## KAlS₂ (001) surface (C2/c), 10.1 Å film
PBEsol results
surface energy σ: 0.6 J m⁻²

## Pb₄SnS₄Se (010) surface (Cm), 4.2 Å film
LDA results
remark: doubtful: it includes the strain energy of another functional's geometry
surface energy σ: 0.4 J m⁻²

## La₆RhSn₂ (10-10) surface (P-62m), 7.3 Å film
r2SCAN results
surface energy σ: 0.9 J m⁻²

## Pd₅Cu₄ (110) surface (I4/mmm), 5.7 Å film
PBEsol results
surface energy σ: 1.8 J m⁻²

## Ca2BiF (P21/c), (001) surface, 3.4 Å film
HSE06 results
surface energy σ: 0.4 J m⁻²

## TiFeCuAl (110) surface (F-43m), 16.6 Å film
PET-OMat-S (machine-learned potential) results
surface energy σ: 1.8 J m⁻²

## BaAg₂GeS₄ (001) surface (I222), 8.0 Å film
r2SCAN results
surface energy σ: 0.3 J m⁻²

## Mg₂Rh₂Al (100) surface (P4/mbm), 6.3 Å film
rMS-RPBEl results
remark: doubtful: it includes the strain energy of another functional's geometry
surface energy σ: 1.9 J m⁻²

## Hf2Co6B (Fm-3m), (111) surface, 17.2 Å film
N12 results
remark: doubtful: it includes the strain energy of another functional's geometry
surface energy σ: 2.8 J m⁻²

## TiTaCu (100) surface (P4/nmm), 9.5 Å film
r2SCAN results
surface energy σ: 2.4 J m⁻²

## NbCo4Al5 (P4/mmm), (110) surface, 4.0 Å film
MACE-MPA-0 (machine-learned potential) results
surface energy σ: 2.1 J m⁻²

## rock-salt ScSe (Fm-3m), (110) surface, 21.0 Å film
LDA results
remark: doubtful: it includes the strain energy of another functional's geometry
surface energy σ: 1.1 J m⁻²

## TiPo (10-10) surface (P6₃/mmc), 12.9 Å film
N12 results
remark: doubtful: it includes the strain energy of another functional's geometry
surface energy σ: 0.3 J m⁻²

## CoZnSn (100) surface (Ama2), 10.3 Å film
PBEsol results
surface energy σ: 1.3 J m⁻²

## GaGe₂Sb (110) surface (I-42d), 8.4 Å film
r2SCAN results
surface energy σ: 0.8 J m⁻²

## ScNbSi (001) surface (P4/nmm), 14.6 Å film
PBEsol results
surface energy σ: 1.2 J m⁻²